Calculated properties

Within transition-state theory on optB88-vdW//r2SCAN+rVV10, the reaction O-H* + Ru(EtCp)2 → O-Ru(EtCp)* + EtCpH (Ru(EtCp)2 = bis(ethylcyclopentadienyl)ruthenium) at a full inhibitor layer of trimethoxy(propyl)silane (bound by Si(nPr)(OMe)3 + H* → SiC5H13O2* + CH4O; 2.0 per nm²), less one molecule per cell, on amorphous WO3 with 4.1 OH per nm² (a model of tungsten's native oxide) (1.46 nm² cell, gas at 10 Pa) (remark: not checked against measurements; from a constrained structure, not a true saddle; one patch of a glass that a learned potential made; with estimated vibrations) is found to have an Arrhenius activation energy for reaction from the adsorbed state (250 °C) of 1.04 eV, a base-10 logarithm of the unimolecular rate constant from the adsorbed state in s⁻¹ at 250 °C of 3.2 and a log10 of the reaction probability per surface collision at 250 °C of -6.1. Within HSE06, Au incorporated on the Zn sublattice (Au(Zn)) in wurtzite zinc(II) oxide (P63mc) (charge +2, spin 1/2, about Cs symmetry, nucleus: Au with 5 O at 2.01 to 2.31 Å, part of the defect, 2.31 Å from the atom with the most spin) (remark: transition-metal guests' couplings missed their lab check; the orbital term is left out, and may be large) is found to have a ¹⁹⁷Au principal hyperfine coupling constant of smallest magnitude of -2.38 MHz, a principal component of the ¹⁹⁷Au HFC tensor with the middle absolute value of -31.1 MHz, a largest-magnitude principal value of the ¹⁹⁷Au hyperfine tensor of -38.8 MHz and a core-polarization part of the isotropic ¹⁹⁷Au hyperfine coupling of -33.9 MHz. Within r2SCAN on HSE06 geometries, a Co interstitial defect (Co(i)) in monoclinic hafnium dioxide (P21/c) (charge +2, spin 1/2, about Ci symmetry, nucleus: O with 4 Hf at 2.16 to 2.27 Å, 2.61 Å from the atom with the most spin, mean of 2 alike) is found to have an eQV_zz/h at the ¹⁷O nucleus of 1.19 MHz and a net spin within the atom's Voronoi cell of 0.029 electrons. tetragonal (P42/nmc) Hf0.5Zr0.5O2 with Al on 12.5% of the cation sites, Si on 6.25% of the cation sites and compensating vacancies on 3.12% of the O sites (stress-free, one quasi-random Hf13Zr13Al4Si2O62 cell) was studied in HSE06 on r2SCAN+rVV10 geometries (remark: not checked against measurements; the polar phase is strongly distorted; the tetragonal cell is distorted, and is tetragonal only on average), where its highest occupied electronic level measured from that of the polar Pca2_1 structure, with energies lined up at the anions equals -0.08 eV and its CBO with respect to the polar Pca21 phase, aligned at the anions equals 0.84 eV. Within HISS, O vacancy in amorphous In–Ga–Zn–O with a cation ratio In:Ga:Zn of 4:2:3 (remark: a learned potential made the glass; not checked against measurements) is found to have a standard deviation over samples of the long-range migration barrier from the deepest site, charge +2 of 0.28 eV. polar orthorhombic (Pca21) ZrO2 with Ca on 3.12% of the cation sites and compensating vacancies on 1.56% of the O sites ((111) film at 0% biaxial strain, one quasi-random Zr31CaO63 cell, uniform polarization reversal with the polar and spacer layers swapping roles) was studied in HSE06 on r2SCAN+rVV10 geometries (remark: not checked against measurements), where its energy barrier to polarisation reversal, ΔEb equals 39.9 meV per formula unit. Within rev-vdW-DF2, the reaction MoF6(g) + 3 chd(g) → Mo(s) + 3 C6H6(g) + 6 HF(g) (chd: 1,3-cyclohexadiene) (remark: this method missed its lab check, putting depositions too far uphill) is found to have an electronic energy change of the reaction, ΔE of 0.87 eV, a ΔrG at 200 °C, pi = 1 bar for every gas of -2.54 eV, a ΔrG at 300 °C, pi = 1 bar for every gas of -3.20 eV and a ΔrG at 400 °C, pi = 1 bar for every gas of -3.87 eV. A N vacancy defect (Vac(N)) in sinoite (disilicon dinitride oxide) (charge 0, spin 1/2, about C1 symmetry, nucleus: Si with 1 O at 1.62 Å and 3 N at 1.72 to 1.73 Å, 3.04 Å from the atom with the most spin) was studied in PBEsol on HSE06 geometries (remark: a lower, rearranged state exists; the state is in doubt; the isotropic part lacks core polarization), where its ²⁹Si isotropic hf coupling (Axx + Ayy + Azz)/3 equals -28.8 MHz and its ²⁹Si dipolar hyperfine coupling T (A∥ = a_iso + 2T) equals -1.78 MHz. An O atom (in C5H3F6O2; bonded to C, and to Si of the surface; accepting an H bond from O) of reacted hexafluoroacetylacetone (enol) (turned into C5H3F6O2 (with H from the slab, on Si)) on Si0.5Ge0.5(100)-(2×1):H with one H per dimer atom (areal coverage of 0.82 per square nanometer) was studied in HSE06 ΔSCF on r2SCAN+rVV10 geometries (remark: not checked against measurements; one random arrangement of the alloy; other products may be lower), where its core-level O 1s binding-energy shift (relative to O bonded to C in gaseous Hhfac) equals -1.93 eV. a free-standing (101) film of 4 cation layers cut from anatase (I41/amd) TiO2 (in-plane lattice relaxed, with areas as cut, bare) was studied in one-shot HSE06 on r2SCAN+rVV10 orbitals and geometries (remark: not checked against measurements; these methods wrongly put other TiO2 phases below rutile), where its E − E_bulk(rutile, P42/mnm) equals 76.6 meV per cation and its relative energy of the corresponding bulk phase (bulk rutile, P42/mnm, taken as zero) equals -90.5 meV per cation. A C atom (in C6H6, which has no bond to the surface; bonded to H and 2 C; one of 6 alike) of reacted Mo(C6H6)2 (split into C6H6Mo (on O and Ru) and C6H6 (with no bond to the surface)) on (2×2)-O/Ru(0001) (0.25 ML, hcp hollow) (areal coverage of 0.99 per square nanometer) was studied in r2SCAN ΔSCF on r2SCAN+rVV10 geometries (remark: not checked against measurements; other products may be lower; a charge-transfer final state, so the main line may lie higher), where its core-level C 1s binding-energy shift (relative to C bonded to H, 2 C and Mo in gaseous Mo(C6H6)2, after adding the adsorbate-free surface's work function) equals -0.30 eV and its final-state (screening) part of the C 1s shift (relative to C bonded to H, 2 C and Mo in gaseous Mo(C6H6)2, after adding the adsorbate-free surface's work function) equals -1.32 eV. Within HISS, missing In atom with 3 H atoms added, near the boundary of amorphous Al2O3 on amorphous In3GaZn2O8 (2.3 Å into the a-In3GaZn2O8 from interface 1) (remark: one site in one model; shallow levels aren't counted) is found to have an energetically favored charge state with the Fermi level at the top of the valence band of amorphous In3GaZn2O8 of 4 e and a stable charge state at the CBM of amorphous In3GaZn2O8 of 0.00 e. Within r2SCAN+rVV10, the ZrN(100)-supported Pt_2 cluster (bare support) (minimum-energy configuration found, non-reacted with the surface) (remark: this method missed its lab check) is found to have an energy gain per atom on clustering of isolated adatoms (positive if clustering is favourable) of 0.12 eV, an energy to remove one atom from the cluster as an isolated adatom of 0.24 eV, a formation energy per atom with respect to bulk metal of 0.68 eV and an average binding energy per atom of the supported cluster, free-atom reference (positive = bound) of 5.43 eV. the gas-phase ion-pair formation e⁻ + SiMe2(OSiMe3)2 → CH3Si(O)(CH3)OSi(CH3)3⁻ + SiMe3⁺ + e⁻ (parent molecule: octamethyltrisiloxane) was studied in PBE0-D3(BJ)//ωB97X-D3(BJ) (remark: not checked against measurements), where its thermochemical threshold Eth(0 K) equals 8.79 eV. Within HSE06, Au on Zn's site in Zn2SnO4 (P4122) (on the 4c site with 4 O neighbours at a mean 1.99 Å) is found to have a minimum Au–O interatomic distance in charge state -1 of 1.99 angstrom and a Δr(Au) from the lattice site, q = -1 of 0.74 angstrom. Within harmonic transition-state theory on r2SCAN+rVV10//rev-vdW-DF2, RuF2* → RuF* + F* on Ru/Si-terminated RuSi(110) with the CsCl structure (remark: the same calculation in rev-vdW-DF2 missed its lab check on barriers) is found to have a 200 °C forward rate constant, log10(k/s⁻¹) of 7.5, a 300 °C forward rate constant, log10(k/s⁻¹) of 8.6, a 400 °C forward rate constant, log10(k/s⁻¹) of 9.3 and a log10 of the reverse rate constant in s⁻¹ at 300 °C, per site at unit coverages of 2.4. Within harmonic transition-state theory on r2SCAN+rVV10//rev-vdW-DF2, the surface reaction Ti(CH3C(CH2)CH3)I3(ads) → TiI3(ads) + CH3C(CH2)CH3(ads) on Al-terminated γ-TiAl(110) (remark: the same calculation in rev-vdW-DF2 missed its lab check on barriers; the energy of spin polarization is rev-vdW-DF2's; only an estimate, as no saddle converged; the slab's lower magnetic state isn't used) is found to have a 200 °C forward rate constant, log10(k/s⁻¹) of 10.9, a 300 °C forward rate constant, log10(k/s⁻¹) of 11.5, a 400 °C forward rate constant, log10(k/s⁻¹) of 12.0 and a log10 of the reverse rate constant in s⁻¹ at 300 °C, per site at unit coverages of 6.8. An Ar interstitial defect (Ar(i)) in h-boron nitride (P63/mmc) (under the most favourable growth conditions for the dopant, Δμ_Ar = 0 eV relative to the elemental phase) was studied in r2SCAN+rVV10 with HSE06 band edges (remark: a lower state may be missing; not converged with the cell's size; not checked against measurements), where its formation energy at the VBM for charge state 0 equals 3.83 eV and its defect formation energy E^f for a mid-gap Fermi level equals 3.83 eV. Within transition-state theory on rev-vdW-DF2//r2SCAN+rVV10, the reaction O-H* + Hf(OiPr)4 → O-Hf(OiPr)3* + iPrOH (Hf(OiPr)4 = tetraisopropoxohafnium) on β-Si3N4(0001) surface terminated with 6.0 OH nm⁻² and 6.0 NH nm⁻² (1.50 nm² slab cell, gas phase at 10 Pa) (remark: not checked against measurements; the slab has a lower form) is found to have a kB T² d ln k_des/dT for the gaseous product at 250 °C of 0.66 eV and a log10 k in s⁻¹ for the product desorption step at 250 °C of 12.3. Within rev-vdW-DF2, CH3Cl* decomposition to CH3* + Cl* over Mo/N-terminated β-Mo2N(001) (remark: this method missed its lab check) is found to have an Ea from the adsorbed reactant of 0.46 eV and an ETS relative to the gas-phase reactant of -0.30 eV. An O atom (bonded to 2 In and 1 Ga at 1.86 to 2.08 Å) in melt-quenched amorphous InGaZnO4 (quench rate 3 K/ps) (sample 7, generated by quenching, no defect introduced) was studied in r2SCAN (remark: such values missed their lab check; a learned potential made the glass), where its C_Q(¹⁷O) equals 4.72 MHz and its electric field gradient asymmetry parameter equals 0.15. Within r2SCAN-D4/SMD//B3LYP-D4, the aqueous-phase oxidation of Si(GeH3)3-GeH3 (a model cluster for SiGe) with H2O2 at the Si-Ge bond (3 more waters included explicitly, 1 mol dm⁻³ etchant, oxidation proceeds stepwise) (remark: this method missed its lab check) is found to have a free energy of the pre-reaction complex with respect to the isolated reactants at 25 °C of 29.5 kJ mol⁻¹, a Gibbs activation energy ΔG‡ of TS1 measured from the separate reactants (2 H transfers with formation of the Si-O bond, 25 °C) of 92.6 kJ mol⁻¹, a free energy of the adduct intermediate relative to the isolated reactants at 25 °C of 93.2 kJ mol⁻¹, a ΔG(isolated reactants → TS2) at 25 °C (Ge-O forms while Si-Ge and O-O break in TS2) of 101.3 kJ mol⁻¹ and a free energy of the product complex with respect to the isolated reactants at 25 °C of -372.0 kJ mol⁻¹. the electron-attachment-induced cleavage of vapor-phase CHFCl into neutral CHCl and the atomic fluorine anion was studied in B2GP-PLYP-D3(BJ)//ωB97X-D3(BJ) (remark: not checked against measurements; a ground state's spin is unsure), where its thermochemical threshold Eth(0 K) equals 1.52 eV. gaseous Pt(CO)3(PH3) (name: tricarbonyl(phosphine)platinum) was studied in binary-encounter-Bethe (BEB) theory on Hartree-Fock orbitals with an ωB97M-V threshold (remark: not checked against measurements; Hartree-Fock's electronic state may differ from DFT's), where its 10 eV total electron ionisation (EI) cross-section equals 0.331 Å², its 12 eV total electron ionisation (EI) cross-section equals 1.10 Å², its 15 eV total electron ionisation (EI) cross-section equals 2.41 Å², its 20 eV total electron ionisation (EI) cross-section equals 5.41 Å², its 30 eV total electron ionisation (EI) cross-section equals 11.0 Å² and its 50 eV total electron ionisation (EI) cross-section equals 15.9 Å².